Simulation summary

r2SCAN+rVV10 run on AgNiPdSn (Amm2) finished: N(E) within ~0.2 eV of E_F = 0.436 states/eV per atom
PBEsol run on Au2MgInSn intermetallic (P-6m2, No. 187) finished: N(E) within ~0.2 eV of E_F = 0.354 states/eV per atom